{"compound": "4H-SiC", "space_group": "P63mc", "system": "Cl on C's site next to a vacancy of Si, 4H polytype, charge +1, spin 1, on the hexagonal site of Si and the quasi-cubic site of C, about Cs symmetry, nucleus: Si with 4 C at 1.83 to 1.91 Å, 1.83 Å from the atom with the most spin, mean of 4 alike", "method": "HSE", "atomic spin population (Voronoi partitioning) [electrons]": 0.010, "s-orbital spin population in the atom's PAW sphere [electrons]": -0.003, "p-orbital spin population in the atom's PAW sphere [electrons]": -0.005, "d-orbital spin population in the atom's PAW sphere [electrons]": 0.009}
{"compound": "alpha-germanium", "system": "lattice vacancy, at the measured lattice, charge -3, spin 1/2, about C1 symmetry, nucleus: Ge with 4 Ge at 2.46 to 2.54 Å, 5.57 Å from the atom with the most spin", "method": "DD-PBE0 on HSE06 geometries", "remark": "probably depends on the cell's size; sensitive to the k-mesh", "atomic spin population (Voronoi partitioning) [electrons]": 0.054}
{"compound": "monoclinic hafnium(IV) oxide", "system": "B interstitial, charge 0, spin 1/2, about C1 symmetry, nucleus: Hf with 7 O at 2.06 to 2.36 Å and 1 B at 2.39 Å, 2.39 Å from the atom with the most spin", "method": "DD-PBE0 on HSE06 geometries", "remark": "this charge is never the stable one", "atomic spin population (Voronoi partitioning) [electrons]": -0.014}
{"compound": "α-quartz silicon(IV) oxide", "space_group": "P3221", "system": "Ga atom occupying a Si lattice site adjacent to a H interstitial, charge +1, spin 1/2, about C1 symmetry, nucleus: Si with 4 O at 1.58 to 1.70 Å, 1.7 Å from the atom with the most spin", "method": "HSE", "remark": "HSE06, which gave the structure, may spread the hole too far", "atomic spin population (Voronoi partitioning) [electrons]": -0.015, "s-orbital spin population in the atom's PAW sphere [electrons]": -0.004, "p-orbital spin population in the atom's PAW sphere [electrons]": -0.010, "d-orbital spin population in the atom's PAW sphere [electrons]": -0.005}
{"compound": "zinc-blende SiGe", "space_group": "F-43m", "system": "B on Ge's site next to a vacancy of Si, an ordered alloy, charge 0, spin 1/2, about Cs symmetry, nucleus: Si with 4 Ge at 2.39 to 2.43 Å, 5.95 Å from the atom with the most spin, mean of 2 alike", "method": "r2SCAN on HSE06 geometries", "atomic spin population (Voronoi partitioning) [electrons]": 0.032}
{"compound": "beta-trisilicon tetranitride", "system": "Ti interstitial, charge +2, spin 1, about S6 symmetry, nucleus: Si with 4 N at 1.72 to 1.78 Å, 3.47 Å from the atom with the most spin, mean of 6 alike", "method": "PBEsol on HSE06 geometries", "atomic spin population (Voronoi partitioning) [electrons]": 0.004}
{"compound": "diamond cubic elemental silicon", "system": "C at a substitutional site adjacent to a Co interstitial, charge 0, spin 1/2, about C2v symmetry, nucleus: C with 4 Si at 1.97 to 1.99 Å, part of the defect, 3.12 Å from the atom with the most spin", "method": "r2SCAN on HSE06 geometries", "atomic spin population (Voronoi partitioning) [electrons]": -0.025}
{"compound": "hexagonal La2O3", "space_group": "P-3m1", "system": "vacancy of O next to a vacancy of O, charge +1, spin 1/2, on the O site with 6 La at a mean 2.73 Å and the O site with 4 La at a mean 2.39 Å, about Cs symmetry, nucleus: La with 6 O at 2.35 to 2.71 Å, with the most spin", "method": "HSE", "atomic spin population (Voronoi partitioning) [electrons]": 0.167, "s-orbital spin population in the atom's PAW sphere [electrons]": 0.004, "p-orbital spin population in the atom's PAW sphere [electrons]": 0.011, "d-orbital spin population in the atom's PAW sphere [electrons]": 0.032, "f-orbital spin population in the atom's PAW sphere [electrons]": 0.006}
{"compound": "Si2N2O", "space_group": "Cmc21", "system": "O on N's site next to a vacancy of Si, charge -2, spin 1/2, about C1 symmetry, nucleus: Si with 3 N at 1.64 to 1.77 Å and 1 O at 1.65 Å, 3.08 Å from the atom with the most spin", "method": "DD-PBE0 on HSE06 geometries", "atomic spin population (Voronoi partitioning) [electrons]": -0.003}
{"compound": "ordered Hf0.5Zr0.5O2", "space_group": "Pc", "system": "missing O atom, polar orthorhombic phase, Hf and Zr in alternate (001) planes, charge -1, spin 1/2, on the O site with 2 Hf and 2 Zr at a mean 2.19 Å, about C1 symmetry, nucleus: Zr with 6 O at 2.10 to 2.26 Å, 3.33 Å from the atom with the most spin", "method": "DD-PBE0 on HSE06 geometries", "atomic spin population (Voronoi partitioning) [electrons]": 0.201}